DFT results

DFT (PBE) predicts that α-quartz silicon(IV) oxide (under 5 GPa pressure) has a lattice constant a of 4.811 Å, a length of lattice vector c of 5.347 Å, a crystallographic density D_x of 2.793 g/cc, an average nearest-neighbour interatomic distance of 1.621 Å, a shortest O nearest-neighbour distance of 1.621 Å and a largest O–ligand distance in the first coordination shell of 1.627 Å. Experiment gives SiO2 (α-quartz, P3121) at ambient pressure a density of 2.655 g/cm³. Experiment gives SiO2 (α-quartz, P3221) at ambient pressure a = 4.914, c = 5.405 Å.
DFT (PBEsol) predicts that orthorhombic In7Au4Sb [Amm2, orthorhombic] has a lattice constant a of 4.642 Å, a b-axis lattice constant of 9.307 Å, a length of lattice vector c of 13.07 Å, a crystallographic density D_x of 10.07 g/cc, an average nearest-neighbour interatomic distance of 2.822 Å and a shortest Sb nearest-neighbour distance of 2.849 Å.